Mo substituting for Si at the coincidence interface of tetragonal MoSi2(110) with β-Si3N4(0001), one antisite atom per 0.53 nm², matched at 3:1 surface cells, rotated by 29.9°, Si3N4 strained by 3.1% and 2.8%
functional: r²SCAN
remark: not checked against measurements; an idealized interface, with no sites tried inside the Si3N4; the fracture surfaces are metastable
E_seg^FS, antisite from bulk MoSi2 to the MoSi2 fracture surface (negative = binding): -2.88 eV

B substituting for Si at the coincidence interface of tetragonal MoSi2(110) with Si-terminated 3C-SiC(111), one solute atom per 0.71 nm², matched at 4:9 surface cells, rotated by 0.1°, SiC strained by -2% and -2.3%
functional: r²SCAN
remark: not checked against measurements; an idealized interface, with no sites tried inside the SiC
E_seg,FS (substitutional site in bulk MoSi2, solute on the MoSi2 fracture surface, negative if favourable): -0.41 eV

Mo-site S at the commensurate MoSi2(110)/TaN(0001) heterointerface, with tetragonal MoSi2 and Ta-terminated TaN of WC type, one solute atom per 0.71 nm², matched at 4:9 surface cells, rotated by 0.1°, TaN strained by 2.8% and 2.5%
functional: r²SCAN
remark: not checked against measurements; an idealized interface, with no sites tried inside the TaN; the host has moments that may be an artifact; the conductor would break within itself first
E_seg,FS (substitutional site in bulk MoSi2, solute on the MoSi2 fracture surface, negative if favourable): -6.51 eV

Mo substituting for Si at the coincidence interface of tetragonal MoSi2(110) with TiN(001), one antisite atom per 1.06 nm², matched at 6:12 surface cells, rotated by 1.7°, TiN strained by 2.7% and -3.8%
functional: r²SCAN
remark: not checked against measurements; an idealized interface, with no sites tried inside the TiN
E_seg^FS, antisite from bulk MoSi2 to the MoSi2 fracture surface (negative = binding): -2.99 eV

Si substituting for Mo at the coincidence interface of tetragonal MoSi2(110) with N-terminated wurtzite AlN(000-1), one antisite atom per 0.71 nm², matched at 4:9 surface cells, rotated by 0.1°, AlN strained by -2.8% and -3.1%
functional: r²SCAN
remark: not checked against measurements; an idealized interface, with no sites tried inside the AlN; the conductor would break within itself first; the fracture surfaces are metastable
E_seg^FS, antisite from bulk MoSi2 to the MoSi2 fracture surface (negative = binding): -7.00 eV

Si substituting for Mo at the metastable form of the coincidence interface of tetragonal MoSi2(110) with O-terminated α-quartz SiO2(0001), one antisite atom per 1.59 nm², matched at 9:7 surface cells, rotated by 19°, SiO2 strained by 4.4% and 4%
functional: r²SCAN
remark: not checked against measurements; an idealized interface, with no sites tried inside the SiO2; the partner has distorted; the clean interface may be only metastable; the host has moments that may be an artifact; the conductor would break within itself first; the fracture surfaces are metastable; the bare oxygen-rich face may have a lower form
E_seg^FS, antisite from bulk MoSi2 to the MoSi2 fracture surface (negative = binding): -7.39 eV

Mo substituting for Si at the coincidence interface of tetragonal MoSi2(110) with Ti(0001), one antisite atom per 0.71 nm², matched at 4:9 surface cells, rotated by 0.1°, Ti strained by 2.8% and 2.5%
functional: r²SCAN
remark: not checked against measurements; an idealized interface, with no sites tried inside the Ti; a lower, rearranged form isn't counted; the conductor would break within itself first
E_seg^FS, antisite from bulk MoSi2 to the MoSi2 fracture surface (negative = binding): -3.01 eV

Mo substituting for Si at the coincidence interface of tetragonal MoSi2(110) with bcc Ta(110), one antisite atom per 1.06 nm², matched at 3:7 surface cells, rotated by 24.7°, Ta strained by 1.4% and -3.1%
functional: r²SCAN
remark: not checked against measurements; an idealized interface, with no sites tried inside the Ta; the conductor would break within itself first
free-surface segregation energy from a substitutional site in bulk MoSi2 (negative if bound) (antisite atom on the Ta fracture surface): -1.31 eV